First-principles data

Crystal & Symmetry & Functional & E_f [eV/atom] \\
\hline
monoclinic calcium nickel oxide CaNiO₂ & C2/c & r2SCAN+U & -2.20 \\